## YNiAlGa (Cmc2<sub>1</sub>)
DFT-HSE06 results
formation energy: -0.73 eV per atom

## Ta<sub>3</sub>ZrW<sub>2</sub>C<sub>3</sub> (P3m1)
DFT (LDA) results
remark: doubtful: it includes the strain energy of another functional's geometry
formation energy: -0.46 eV per atom

## Ni3Au4 (I4/mmm), spins ferromagnetic
DFT-r2SCAN results
remark: doubtful: it includes the strain energy of another functional's geometry
formation energy: 0.08 eV per atom

## TaSiAs (P3112)
mBEEF results
formation energy: -0.19 eV per atom

## PdNiInSn (P4mm)
DFT (LDA) results
remark: doubtful: it includes the strain energy of another functional's geometry
formation energy: -0.16 eV per atom

## Cd2Be3O5 (I-4m2)
DFT-r2SCAN results
formation energy: -2.07 eV per atom

## BaNa<sub>6</sub>Sb (R-3m)
DFT (LDA) results
remark: doubtful: it includes the strain energy of another functional's geometry
formation energy: -0.11 eV per atom

## SrPd<sub>2</sub>Si<sub>2</sub> (P4/nmm)
DFT-HSE06 results
formation energy: -0.78 eV per atom